We ran r²SCAN+rVV10 on a short-circuited V(001)/KNbO3(001)/V(001) capacitor with a tetragonal P4mm film (16 cation planes thick, ending in NbO2 below and KO above, bcc V strained to fit the film, abrupt single-domain model, polarized away from the top interface, planes counted from the interface that the polarization points away from) (remark: not checked against measurements; the electrode is strained by up to 5.8%) and found that its local cation–anion polar displacement normal to the interface at cation plane 1 is 0.45 Å, its local cation–anion polar displacement normal to the interface at cation plane 2 is 0.19 Å, its local cation–anion polar displacement normal to the interface at cation plane 3 is 0.15 Å, its local cation–anion polar displacement normal to the interface at cation plane 4 is 0.19 Å, its local cation–anion polar displacement normal to the interface at cation plane 5 is 0.13 Å and its local cation–anion polar displacement normal to the interface at cation plane 6 is 0.18 Å.